DFT results

tetragonal CaSrO2 (P4/mmm, #123); PET-OMAD-S (machine-learned potential) (remark: without LO-TO splitting); highest Γ-point phonon frequency 367 cm⁻¹
monoclinic MoAsP (C2/m, #12); PET-OMAD-S (machine-learned potential); formation energy per atom -0.43 eV atom⁻¹
orthorhombic Ca8N2Sb2TeSe (Amm2, #38); DFT (PBEsol); lowest optical-branch frequency at the BZ center (negative for an imaginary mode) 53.83 cm⁻¹
trigonal Al5GaPAs5 (P3m1, #156), (0001) in-plane biaxial strain of +2.4%; DFT (r2SCAN); strain along the (0001) plane normal -0.946 %